An O atom (bonded to 2 In and 3 Zn; to 2 In and 2 Zn without the defect; 2.48 Å from the defect) at an O vacancy holding one H (charge +1; as H on metal; the missing O was bonded to 1 In, 1 Ga and 2 Zn; nearest metals Zn at 1.7 Å, Zn at 1.8 Å, Ga at 2.1 Å, In at 3.0 Å and Zn at 3.2 Å) in InGaZnO4 (amorphous, quench rate = 3 K/ps) was studied in DFT (r2SCAN) (remark: not checked against measurements; a learned potential made the glass; includes a lasting rearrangement of the glass; without the cell's charged background, about 0.2 eV higher per unit of positive charge; with the core hole its sign may differ), where its O 1s binding energy shift in the initial-state approximation, relative to the O mean in the pristine film equals 0.10 eV and its initial-state oxygen 1s core-electron binding energy minus that of the same atom without the defect equals 0.22 eV.